HSE06+BSE predicts that Mg4TaNbN6 (space group Cm) has a binding energy of the lowest Q = 0 exciton of 0.401 eV and a refractive index at 589 nm including excitonic effects of 2.486.
G0W0+BSE gives pyrophyllite dehydroxylate (Al2Si4O11) (under biaxial strain of +0.75% in the (001) plane) a binding energy of the lowest Q = 0 exciton of 1.145 eV, a lowest optically allowed excitonic transition energy of 6.032 eV and a refractive index at 589 nm including excitonic effects of 1.581.
Experiment gives unstrained BeO (bromellite (wurtzite type), P63mc) a refractive index of 1.719 (at 589 nm). Experiment gives unstrained BeO (wurtzite, P63mc) an exciton binding energy of 175 meV. HSE06+BSE predicts that BeO (space group F-43m) (under biaxial strain of -1% in the (110) plane) has a binding energy of the lowest Q = 0 exciton of 0.633 eV, a lowest optically allowed excitonic transition energy of 8.961 eV and a refractive index at 589 nm including excitonic effects of 1.820.
HSE06+BSE gives Ba2HfZrO6 (space group P4/mmm) a binding energy of the lowest Q = 0 exciton of 0.491 eV and a refractive index at 589 nm including excitonic effects of 2.231.